Calculated properties

Calculations on Cu$_{2}$PdCoN (P4/mmm) with AM05 yield a net magnetic moment μ of 0.28 μB/atom.
With r²SCAN+SOC, we obtain for Ta2NbVS8 (Pmm2) a net magnetic moment μ of 0.15 μB/atom.
With optB88-vdW, we obtain for Hg$_{2}$NiCo (P4/mmm) a net magnetic moment μ of 0.22 μB/atom.
With DFT (PBEsol), we obtain for NiK$_{2}$F$_{2}$Br$_{2}$ (C2/m) a net magnetic moment μ of 0.29 μB/atom.
With optB88-vdW, we obtain for PtTiS$_{3}$Se (P3m1) a net magnetic moment μ of 0.06 μB/atom.
Calculations on V$_{2}$ZrS$_{4}$Se$_{2}$ (P$\bar{3}$m1) (under biaxial strain of -1.5% in the (0001) plane) with HISS yield a net magnetic moment μ of 0.25 μB/atom.
With DFT (PBEsol), we obtain for NiPtFe (I4mm) (under biaxial strain of +0.8% in the (110) plane) a net magnetic moment μ of 1.24 μB/atom.
With PBEsol+D3(BJ), we obtain for CuZnSr$_{2}$O$_{4}$ (Amm2) a net magnetic moment μ of 0.12 μB/atom.